* MoC (P-6m2), F trapped at a vacancy of C: r2SCAN+rVV10 on rescaled r2SCAN geometries (remark: not checked against measurements) log10 of the vacancy concentration per host atom required to trap 50% of the F at 100 °C -66.7, log10 of the vacancy concentration per host atom required to trap 50% of the F at 400 °C -37.0, log10 of the vacancy concentration per host atom required to trap 50% of the F at 800 °C -23.1